Within HSE06 hybrid DFT, MgPdSi2Sr (I-4m2) is found to have an electronic DOS in a window of about ±0.4 eV centered on the Fermi energy of 0.273 states/eV per atom.
Within r2SCAN meta-GGA, CsCl-type cobalt monoaluminide is found to have an electronic DOS in a window of about ±0.4 eV centered on the Fermi energy of 0.459 states/eV per atom.
Within r2SCAN meta-GGA, the point defect Cu_Sn^0 (5-fold site) in Au2CuSn4 (C2/m) (simulation box of 28 atoms) is found to have an electronic DOS in a window of about ±0.4 eV centered on the Fermi energy of 0.374 states/eV per atom.
The point defect V_In^0 (12-fold site) in CaIn7Pt2 (I4/mmm) (simulation box of 30 atoms) was studied in r2SCAN meta-GGA, where its electronic DOS in a window of about ±0.4 eV centered on the Fermi energy equals 0.407 states/eV per atom.
Pt substituting for Si in Ni3Si (Pm-3m) (1 in 8) was studied in HISS, where its electronic DOS in a window of about ±0.4 eV centered on the Fermi energy equals 0.536 states/eV per atom.
Within HISS, the point defect Pd_Ni (next to 2 Au and 10 Ni) in AuNi8 (I4/mmm) (12.5% Pd-doped) (remark: doubtful: the cell isn't fully relaxed) is found to have an electronic DOS in a window of about ±0.4 eV centered on the Fermi energy of 0.242 states/eV per atom, a spin polarization near the Fermi level of -17.53 %, a total spin magnetic moment of the cell of 6.924 Bohr magnetons and a max. atomic spin moment ms of 1.026 Bohr magnetons.
Within HSE06 hybrid DFT, a neutral Mo-on-Ni antisite in SrMoNiP2 (I-4m2) (25-atom cell) is found to have an electronic DOS in a window of about ±0.4 eV centered on the Fermi energy of 0.373 states/eV per atom.
The point defect Sn_Ge in GeLaZr (I4/mmm) (substitution level 1/10) was studied in HSE06 hybrid DFT, where its electronic DOS in a window of about ±0.4 eV centered on the Fermi energy equals 1.055 states/eV per atom.
The point defect As_Si (site 4 of 4) in Co5Ni3Si4 (Pm) (substitution level 1/8) was studied in HSEsol+SOC, where its electronic DOS in a window of about ±0.4 eV centered on the Fermi energy equals 0.377 states/eV per atom.
Within HSE06 hybrid DFT, a neutral C interstitial in Hf3TaAl2C2 (P3m1) (32-atom cell) is found to have an electronic DOS in a window of about ±0.4 eV centered on the Fermi energy of 0.259 states/eV per atom.
Within SG4, B3C2Hf15N10 (Cm) (widely separated impurity pair) is found to have an electronic DOS in a window of about ±0.4 eV centered on the Fermi energy of 0.223 states/eV per atom.
The point defect V_Ni^0 in CuNi2Sb (Fm-3m) (simulation box of 32 atoms) was studied in r2SCAN meta-GGA, where its electronic DOS in a window of about ±0.4 eV centered on the Fermi energy equals 0.497 states/eV per atom.
Ge substituting for Ga in HfTaGaC (P-3m1) (1 in 8) was studied in DFT (PBEsol), where its electronic DOS in a window of about ±0.4 eV centered on the Fermi energy equals 0.317 states/eV per atom.
The point defect Al_Zn in IrSrZn2 (P6_3/mmc) (substitution level 1/16) was studied in r2SCAN+SOC, where its electronic DOS in a window of about ±0.4 eV centered on the Fermi energy equals 0.518 states/eV per atom.
Within SCAN+rVV10, the point defect Ag_Mg in Au2MgY (P6_3/mmc) (substitution level 1/8) is found to have an electronic DOS in a window of about ±0.4 eV centered on the Fermi energy of 0.491 states/eV per atom.
Within DFT-LDA, cubic dizirconium carbide is found to have an electronic DOS in a window of about ±0.4 eV centered on the Fermi energy of 0.469 states/eV per atom.